First-principles data

Y2ZrN3 (space group C2/m) by r²SCAN -> density of states N(E) averaged over approximately E_F ± 0.4 eV 0.191 states/eV per atom, highest Γ-point phonon frequency of the simulation cell 569.8 cm-1
Sc3AsS2 (space group Immm) by HSE (remark: without LO-TO splitting) -> highest-frequency Γ mode without LO–TO splitting 310 cm-1
AgCNSe (space group Pnnm), on the lattice of AgCNS by HSE -> average distance from each atom to its closest neighbor 1.579 angstrom, average Se-site bond length (first coordination sphere) 1.808 angstrom
TiAgCu2 (space group Fm-3m) by OFR2 -> ΔE_f 0.00 eV/atom
V4SnB2Se (space group P-6m2), on the lattice of V4SnC2Se by GGA-PBEsol -> room-temperature resistivity 26.1 μΩ cm
BaLaIn4 (space group P6/mmm) by GGA-PBEsol -> B_0 38 GPa
Sc6NiPd2Zn3 (space group Cmmm) by r²SCAN -> ΔE_f -0.60 eV/atom
NbNi6Ge (space group P-6m2) by r²SCAN -> ΔE_f -0.18 eV/atom
MgV2Ga4 (space group I4/mmm) by GGA-PBEsol -> room-temperature resistivity 27.5 μΩ cm
CrMn2Ni (space group Fm-3m), +3.6% biaxial strain in the (001) plane, other dimensions held by MEAM (force field) -> lowest optical phonon frequency at Γ (imaginary shown as negative) 124.2 cm-1
CoAl2 (space group Fm-3m), on the lattice of PtAl2 by GGA-PBEsol (remark: without LO-TO splitting) -> highest-frequency Γ mode without LO–TO splitting 253 cm-1
RaAuTeF (space group P4/nmm) by EV93 (remark: doubtful) -> one-third of the trace of the high-frequency dielectric tensor 7.792, isotropically averaged refractive index n(λ → ∞) 2.792
rhombohedral Al4C3, +2.4% uniaxial strain along [11-20], other dimensions held by HSE -> calculated E_g (direct) 2.875 eV
TlNaS (space group P4/nmm) by GGA-PBEsol (remark: doubtful: the cell is unstable against strain in DFT) -> elastic modulus C11 45.62 GPa, elastic modulus C12 16.19 GPa, elastic modulus C13 22.03 GPa, elastic modulus C33 57.72 GPa, elastic modulus C44 -7.89 GPa
Pt3In (space group P63/mmc) by DFT-LDA -> calculated energy band gap 0.00 eV [measured: Pt3In (Cu3Au type, Pm-3m): band gap = 0 eV (a metal, no gap)]
La4O2Te3S (space group Cm) by r²SCAN (remark: doubtful) -> ε(0) 24.4
CdZnSnSe4 (space group I-4), +2% biaxial strain in the (001) plane by HSEsol -> calculated E_g (direct) 1.644 eV
NbTiN (space group P31m) by vdW-DF-cx -> calculated energy band gap 0.00 eV
TiZr (space group Pmma) by MS1 (remark: doubtful) -> average electron speed at the Fermi level 2.859 10⁵ m/s
ZnSeSC2O6F6 (space group R3) by DFT-LDA (remark: doubtful: it includes the strain energy of another functional's geometry) -> ΔE_f -1.51 eV/atom
CrMoRu (space group Imma) by HSE12s -> density of states N(E) averaged over approximately E_F ± 0.4 eV 0.609 states/eV per atom, arithmetic mean of the Voigt and Reuss shear moduli 120.7 GPa, Hill-averaged Young's modulus 317.5 GPa, highest Γ-point phonon frequency of the simulation cell 397.4 cm-1, ΔE_mix vs. Fd-3m Cr2Ru and Fd-3m Mo2Ru -17.93 meV/atom, polycrystalline Poisson's ratio ν (Hill average) 0.316
C6N4 (space group P21/c), at 0.5 GPa by rVV10 -> cell volume per atom 14.4 A^3/atom
tetragonal SiS2 (space group I-42d) by HSE12 -> calculated energy band gap 4.54 eV
Nb3Zn (space group Pm-3n) by r²SCAN -> ΔE_f -0.02 eV/atom